First-principles data

Ca2RuIr3Ga4 [P-4m2] | r2SCAN | 4d orbital population per Ru atom (occupied states): 7.6 | occupied Ru 4d band centre relative to E_F: -1.55 eV | 5d orbital population per Ir atom (occupied states): 8.3 | occupied Ir 5d band centre relative to E_F: -2.40 eV | 4s orbital population per Ga atom (occupied states): 1.2 | occupied Ga 4s band centre relative to E_F: -6.87 eV
thallium tungsten bromide (Tl₃WBr₆) [P2₁/c] | r2SCAN+U+rVV10 | distance to the convex hull: 0.0 meV atom⁻¹ | ρ: 6.55 g cm⁻³
barium hexafluorohafnate [Fm-3m] | r2SCAN + SOC | valence-band spin-orbit splitting Δ_SO: 0.031 eV | SOC-induced valence-band spin splitting: 0.00 meV | α (VB spin splitting): 0.00 eV Å | conduction-band spin splitting Δ_c: 0.00 meV | CB spin-splitting coefficient α: 0.00 eV Å
LiNbO3-type zinc metatitanate | r2SCAN | n-type DOS effective mass: 14 m_e | effective density of states for electrons at T = 300 K: 1.3e+21 cm^-3 | energy difference between the first and second conduction bands: 0.00 eV | effective hole mass: 2.8 m_e | m*_DOS,h: 4.5 m_e | VB effective density of states at 300 K: 2.4e+20 cm^-3